## gaseous RuOCl2, name: dichlorooxoruthenium
CCSD(T)//ωB97X-D3(BJ) results
remark: not checked against measurements; a ground state's spin is unsure; spin-contaminated
vertical IP: 9.81 eV
first adiabatic ionization energy: 9.77 eV
electron affinity at the fixed neutral geometry: 2.60 eV
EA_ad: 2.98 eV